{"formula": "InKP₂", "sg": "C222₁, No. 20", "xc": "r²SCAN+rVV10", "calculated density [g/cm³]": 3.27, "signed distance to the hull of all other phases (positive above) [meV/atom]": 44, "atomisation energy per atom [eV per atom]": 3.10}
{"formula": "NiPt₂Ge", "sg": "Fmmm, No. 69", "xc": "r²SCAN", "calculated density [g/cm³]": 15.60, "signed distance to the hull of all other phases (positive above) [meV/atom]": 16, "atomisation energy per atom [eV per atom]": 5.29, "DOS at the Fermi level [per eV per atom]": 0.25}